At the ωB97X-D3(BJ) level, the transition state of the gas-phase reaction Mo(MeCp)(CO)(NO) + C6H5OH → MoH(OC6H5)(MeCp)(CO)(NO) (singlet path; second reactant: a molecular model of a phenolic hydroxyl; surface modeled: an oxidised carbon mask, or a resist) shows an imaginary frequency magnitude of 1349 cm^-1, a length of the additional C-H bond between the two reactants of 1.72 Å, an order of the additional carbon-hydrogen bond between the two reacting species from Mayer analysis of 0.21 and a total Hirshfeld charge of the reactant 1 fragment of 0.15 e.
According to ωB97X-D3(BJ), the transition state of the gas-phase oxidative addition MoHCp(CO)2 + H2O → MoH2Cp(OH)(CO)2 (on the singlet surface) has an imaginary frequency magnitude of 1240 cm^-1 and a total Hirshfeld charge of the reactant 1 fragment of 0.18 e.
At the ωB97X-D3(BJ) level, the transition state of the gas-phase addition MoO2(acac)2 + BH3 → MoH(O)(BH2O)(acac)2 (singlet path, step 1 of 2; acac: acetylacetonate) shows an imaginary frequency magnitude of 249 cm^-1, a length of the additional Mo-B bond between the two reactants of 2.72 Å, an order of the additional molybdenum-boron bond between the two reacting species from Mayer analysis of 0.14 and a total Hirshfeld charge of the reactant 1 fragment of 0.33 e.
At the ωB97X-D3(BJ) level, the transition state for the gas-phase ligand-exchange reaction RuOF4 + AlH(CH3)2 → RuH(O)F3 + Al(CH3)2F (on the singlet surface) shows an imaginary frequency magnitude of 38 cm^-1 and a total Hirshfeld charge of the reactant 1 fragment of 0.24 e.
According to ωB97X-D3(BJ), the transition state of the gas-phase ligand exchange YCl3 + SiH2I2 → YCl2I + SiH2ClI (singlet path) has an imaginary frequency magnitude of 136 cm^-1 and a total Hirshfeld charge of the reactant 1 fragment of -0.06 e.
According to ωB97X-D3(BJ), the transition state of the gas-phase silylation Co(tmeda)Cl2 + SiHCl3 → Co(SiCl3)(tmeda)Cl + HCl (quartet path; tmeda: tetramethylethylenediamine) has an imaginary frequency magnitude of 70 cm^-1, a total Hirshfeld charge of the reactant 1 fragment of 0.26 e and a spin density summed over the first reactant's atoms of 2.89.
According to ωB97X-D3(BJ), the transition state of the gas-phase ligand exchange RhCl3 + Si(CH3)3(N(CH3)2) → Rh(N(CH3)2)Cl2 + SiCl(CH3)3 (on the triplet potential energy surface) has an imaginary frequency magnitude of 134 cm^-1, a total Hirshfeld charge of the reactant 1 fragment of -0.12 e and a spin density summed over the first reactant's atoms of 1.93.
At the B3LYP-D4/C-PCM level, the second transition state in the aqueous cleavage of the Mo-O bond of MoO2(OH)-OMoO2OH (a cluster model of MoO3) by HO2⁻ (keeping its O-O bond) (3 further explicit waters, etchant at 1 mol/L, a path on which the metal first binds the new group; at this point: H transfer) shows an imaginary frequency magnitude of 413 cm^-1.